According to GW (G₀W₀@PBEsol), ReO3-type aluminum fluoride (under biaxial strain of -0.75% in the (111) plane) has a theoretical energy gap of 12.57 eV. In the lab, unstrained AlF3 (R-3c) shows a band gap of 11.0 eV (approximate value).
According to SevenNet-l3i5+D3(BJ) (machine-learned potential), ScInGa2O6 (R3) has a polycrystalline shear modulus in the Voigt-Reuss-Hill approximation of 69.55 GPa, a Hill-averaged Young's modulus of 183.2 GPa, a C11 of 303.1 GPa, a C12 of 154.7 GPa, a C13 of 101.2 GPa and a C33 of 220.6 GPa.